| formula | space group | case | method | DOS within ~0.2 eV of E_F [states/eV per atom] | spin polarization near the Fermi level [%] | highest spin magnetic moment among all atomic sites [Bohr magnetons] |
|---|---|---|---|---|---|---|
| CoMn₃Ni₄ | P4/mmm | +3% biaxial strain in the (001) plane | WC | 1.367 | 10.55 | 2.091 |